Computed values

Q: What does r2SCAN give for Sc10As3Se3 (P-62m)?
A: The modulus of elasticity in shear is 53.8 GPa, the E-modulus is 135 GPa, the Poisson coefficient is 0.25, the calculated density is 4.90 g/cm^3, the incompressibility K is 90.7 GPa and the universal anisotropy is 0.14.

Q: What does r2SCAN give for the silver palladium fluoride Ag2PdF4 (P21/c)?
A: The modulus of elasticity in shear is 10.4 GPa, the E-modulus is 29.5 GPa, the Poisson coefficient is 0.41, the calculated density is 6.60 g/cm^3, the incompressibility K is 54.4 GPa and the universal anisotropy is 2.4.